DFT results

We ran DFT-PBEsol on Cd3Mn2SeTe4 (space group I-4m2) (remark: not the ground state) and found that its net spin moment is 1.00 Bohr magnetons per atom.
When wolframite-type MoNiO4 (+2% biaxial strain in the (010) plane) is calculated with optB88-vdW (remark: not the ground state), the net spin moment is 0.33 Bohr magnetons per atom.
When Rh3NiGa2 (space group P-3m1) (+1.5% shear strain between [0001] and [11-20]) is calculated with rVV10, the net spin moment is 0.23 Bohr magnetons per atom.
When CoFeRhSi (space group F-43m) is calculated with hybrid DFT (HSE06), the net spin moment is 1.50 Bohr magnetons per atom.